Calculated properties

PBEsol on r2SCAN geometries predicts that P substituted at the Ni position in non-crystalline Ni60Nb40 (mean across local environments, one per site) (remark: not checked against measurements; a learned potential made the glass; some hops differ from the host atom's; only 2 sites gave a value; sites were chosen for an easy hop of the host's atom) has a binding energy to a neighboring Ni vacancy (positive = attractive) of 0.18 eV.